First-principles data

crystal, space group, case, functional, remark, result
CdHgZn2S4, "Pm, #6", -, HSE06 hybrid DFT, -, computed widest gap near the Fermi level 1.841 eV; computed gap between filled and empty levels 1.841 eV
TiAl7, "Fm-3m, #225", "Vac_Al^{0} defect (next to 12 Al), simulation box of 32 atoms", TASK, -, density of states within about 0.4 eV of the Fermi level 0.507 states/eV per atom
Mg3ZnAl3Ge2, "P31m, #157", "Zn_Al^{0} defect, simulation box of 27 atoms", HSE06 hybrid DFT, -, density of states within about 0.4 eV of the Fermi level 0.226 states/eV per atom
Hg3Zn3S4Se2, "Pmm2, #25", "Te_S defect (site 1 of 4), 1 in every 8 substituted", HISS, -, computed widest gap near the Fermi level 1.370 eV; computed gap between filled and empty levels 1.370 eV
NbPdSi, "Pnma, #62", "Pt_Pd defect, 1 in every 8 substituted", HSE06 hybrid DFT, -, substitution energy -0.46 eV
Pd2AuSn4, "R-3m, #166", "(10-11)-oriented surface, 3.7 Å thick layer", r2SCAN+SOC, doubtful: it includes the strain energy of another functional's geometry, surface energy 0.68 J/m2
CdHg2Zn2S5, "R3m, #160", -, Stillinger-Weber (force field), -, lowest optical phonon at the zone centre (negative if imaginary) 38.78 cm⁻¹
D019 WIr3, "P6_3/mmc, #194", "Ta_W defect, 16.7% Ta doping", r2SCAN meta-GGA, -, density of states within about 0.4 eV of the Fermi level 0.507 states/eV per atom
Sr4BiTe2Br, I4/mmm, "(100) surface, 13.2 Å film", HSE06 hybrid DFT, -, computed smallest direct gap 1.756 eV
IrZn2Ge, "P6_3/mmc, #194", "(0001)-oriented surface, 4.1 Å thick layer", DFT (PBEsol), doubtful, work function 3.67 eV
Rb2NaInF6, "Fm-3m, #225", "Rb_i^{0} defect, 30-atom supercell, elemental reference states", r2SCAN+D3(BJ)-ATM, doubtful: it includes the strain energy of another functional's geometry, formation energy 3.66 eV
Mg4RuRhIrAu, P2/m, -, SCAN, doubtful: it includes the strain energy of another functional's geometry, formation energy -0.40 eV/atom
Ba4PtPd2, "I-42d, #122", "Vac_Pd^{0} defect, 28-atom supercell, elemental reference states", DFT (PBEsol), -, formation energy 0.67 eV
Mg4Pt2PdAu, R-3m, -, r2SCAN meta-GGA, -, formation energy -0.78 eV/atom
Hf2SSe3, -, "Vac_Se^{0} defect (site 2 of 3) in a sheet, simulation box of 36 atoms", HSE06 hybrid DFT, doubtful, net spin moment of the cell 0.000 μB
WMo2Al, Fm-3m, -, r2SCAN meta-GGA, -, lattice constant a 6.274 Å